Calculated properties

With r2SCAN meta-GGA, we obtain for aluminium oxide (R-3c, no. 167) (corundum phase, under uniaxial tensile stress in the [2-1-13] direction) (remark: on a coarse k-mesh that may miss the band edges) a bandgap at the r2SCAN peak stress of 6.03 eV.
Calculations on the (-121) twin plane in monoclinic ZrO2 with DFT (PBEsol) (remark: from thin grains and few k-points, so it can be tenths of an eV off; the two grains' band edges are offset, which narrows the gap; a lower structure may exist) yield a calculated band gap of 3.43 eV.
Calculations on the Σ5 (001) twist grain boundary in diamond-cubic Si with HSE06 hybrid DFT (remark: from thin grains and few k-points, so it can be tenths of an eV off) yield a calculated band gap of 1.41 eV, a highest occupied level relative to the bulk valence band maximum of -0.18 eV and a lowest empty level referenced to the bulk CBM of 0.11 eV.
With HSE06 on r2SCAN geometries, we obtain for SiC (F-43m) (in shear on (111) along [-1-12], other stresses relaxed) (remark: on a coarse k-mesh that may miss the band edges) a bandgap at the r2SCAN peak stress of 0.04 eV.
With r2SCAN meta-GGA, we obtain for LiNbO3 (R3c) (LiNbO3-type structure, in compression along [0001], other stresses relaxed) (remark: on a k-mesh that may miss the band edges; past the first instability in r2SCAN) a calculated Eg under 18% compression of 3.43 eV, a calculated Eg under 20% compression of 3.26 eV, a calculated Eg under 22% compression of 3.07 eV, a calculated Eg under 24% compression of 2.73 eV, a calculated Eg under 26% compression of 2.24 eV and a calculated Eg under 26.5% compression of 2.07 eV.
With r2SCAN+rVV10+SOC, we obtain for free-standing monolayer GaS a calculated band gap of 2.80 eV.
Calculations on ordered Ga-for-Al substitution (1 per 6 Al sites) in aluminium nitride (P6_3mc, no. 186) (wurtzite phase, neutral Al5GaN6 cell with P31m symmetry, sheared on the (10-10) plane in the [-12-10] direction, all other stresses relaxed to zero) with HSE06 on r2SCAN geometries (remark: on a coarse k-mesh that may miss the band edges) yield an energy gap Eg at the strain where the r2SCAN stress is largest (top of the filled states to bottom of the empty states, vanishing if the solute adds free electrons or holes) of 4.38 eV.
Calculations on gallia (C2/m, no. 12) (β-gallia type, b < c < a setting, β = 104°, biaxially strained with εxx = εyy ≥ 0 and σzz = 0, z normal to (100)) with HSE06 on r2SCAN geometries (remark: past the first instability in r2SCAN; on a coarse k-mesh that may miss the band edges) yield a bandgap at the r2SCAN peak stress of 3.61 eV.
With r2SCAN+rVV10, we obtain for molybdenum(IV) sulfide (P6_3/mmc, no. 194) (polytype 2H, tensile axis [2-1-10], other σij = 0) (remark: on a k-mesh that may miss the band edges) a calculated band-gap energy at 12.5% tensile elongation of 0.28 eV and a calculated band-gap energy at 15% tensile elongation of 0.18 eV.
Calculations on trisilicon tetranitride (P6_3/m, no. 176) (β-Si3N4 structure, equibiaxial tensile strain in the (11-20) plane, out-of-plane lattice relaxed) with r2SCAN meta-GGA (remark: past the first instability in r2SCAN; on a coarse k-mesh that may miss the band edges) yield a bandgap at the r2SCAN peak stress of 0.81 eV.
With r2SCAN meta-GGA, we obtain for MgO (Fm-3m) (in shear on (110) along [001], other stresses relaxed) (remark: past the first instability in r2SCAN; on a coarse k-mesh that may miss the band edges) a bandgap at the r2SCAN peak stress of 3.23 eV.
Calculations on C (Fd-3m) (in tension along [111], other stresses relaxed) with r2SCAN meta-GGA (remark: on a k-mesh that may miss the band edges) yield a calculated band-gap energy at 12.5% tensile elongation of 1.25 eV, a calculated band-gap energy at 13.8% tensile elongation of 0.56 eV and a calculated band-gap energy at 15% tensile elongation of 0.00 eV.
With HSE06 on r2SCAN geometries, we obtain for ordered Al-for-Ga substitution (1 per 4 Ga sites) in gallium mononitride (P6_3mc, no. 186) (wurtzite phase, neutral Ga3AlN4 cell with P3m1 symmetry, Al ordered in complete (0001) layers, under uniaxial tensile stress along [0001]) (remark: on a coarse k-mesh that may miss the band edges) an energy gap Eg at the strain where the r2SCAN stress is largest (top of the filled states to bottom of the empty states, vanishing if the solute adds free electrons or holes) of 2.00 eV.
Calculations on the Σ21 (111) twist grain boundary in diamond-cubic Ge with HSE06 hybrid DFT (remark: from thin grains and few k-points, so it can be tenths of an eV off) yield a calculated band gap of 0.67 eV, a highest occupied level relative to the bulk valence band maximum of -0.04 eV and a lowest empty level referenced to the bulk CBM of -0.09 eV.
Calculations on indium monoarsenide (F-43m, no. 216) (tensile axis ∥ [100], all other σij = 0) with r2SCAN meta-GGA (remark: on a k-mesh that may miss the band edges) yield a calculated band-gap energy at 12.5% tensile elongation of 0.00 eV, a calculated band-gap energy at 15% tensile elongation of 0.00 eV, a calculated band-gap energy at 17.5% tensile elongation of 0.00 eV, a calculated band-gap energy at 20% tensile elongation of 0.00 eV, a calculated band-gap energy at 22.5% tensile elongation of 0.00 eV and a calculated band-gap energy at 25% tensile elongation of 0.00 eV.
Calculations on indium monophosphide (F-43m, no. 216) (under (111)[-1-12] shear, all other stress components relaxed) with r2SCAN meta-GGA (remark: past the first instability in r2SCAN; on a coarse k-mesh that may miss the band edges) yield a bandgap at the r2SCAN peak stress of 0.00 eV.
With HSE06 on r2SCAN geometries, we obtain for gallium monoarsenide (F-43m, no. 216) (tensile axis ∥ [110], all other σij = 0) (remark: on a coarse k-mesh that may miss the band edges) a bandgap at the r2SCAN peak stress of 0.00 eV.
With r2SCAN meta-GGA, we obtain for calcium difluoride (Fm-3m, no. 225) (cubic fluorite phase, [111] tensile loading, zero lateral and shear stresses) (remark: on a k-mesh that may miss the band edges) a calculated band-gap energy at 0% tensile elongation of 8.04 eV, a calculated band-gap energy at 1% tensile elongation of 8.02 eV, a calculated band-gap energy at 2.5% tensile elongation of 7.99 eV, a calculated band-gap energy at 5% tensile elongation of 7.94 eV, a calculated band-gap energy at 7.5% tensile elongation of 7.90 eV and a calculated band-gap energy at 10% tensile elongation of 7.86 eV.
With HSE06 hybrid DFT, we obtain for the (111)[1-10] symmetrical tilt grain boundary in SnO2 with the rutile structure (remark: from thin grains and few k-points, so it can be tenths of an eV off) a calculated band gap of 2.85 eV, a highest occupied level relative to the bulk valence band maximum of -0.02 eV and a lowest empty level referenced to the bulk CBM of -0.10 eV.
Calculations on lithium metatantalate (R3c, no. 161) (isostructural with LiNbO3) with r2SCAN meta-GGA (remark: on a k-mesh that may miss the band edges) yield a calculated band gap of 4.34 eV. When it is measured, the band gap is 4.7 eV.
With HSE06 hybrid DFT, we obtain for the (212) twin boundary in rutile TiO2 (remark: from thin grains and few k-points, so it can be tenths of an eV off; the two grains' band edges are offset, which narrows the gap; may depend on the cell's size) a calculated band gap of 3.48 eV, a highest occupied level relative to the bulk valence band maximum of -0.14 eV and a lowest empty level referenced to the bulk CBM of 0.12 eV.
With dielectric-dependent range-separated hybrid r2SCAN, we obtain for free-standing monolayer h-BN (remark: the conduction band edge is a weakly bound state) a calculated band gap of 7.72 eV.
Calculations on the (120) twin plane in monoclinic HfO2 with HSE06 hybrid DFT (remark: from thin grains and few k-points, so it can be tenths of an eV off; the two grains' band edges are offset, which narrows the gap; a lower structure may exist) yield a calculated band gap of 5.62 eV, a highest occupied level relative to the bulk valence band maximum of -0.09 eV and a lowest empty level referenced to the bulk CBM of -0.11 eV.
With r2SCAN meta-GGA, we obtain for BAs (F-43m) (in shear on (111) along [-1-12], other stresses relaxed) (remark: on a coarse k-mesh that may miss the band edges) a bandgap at the r2SCAN peak stress of 0.00 eV.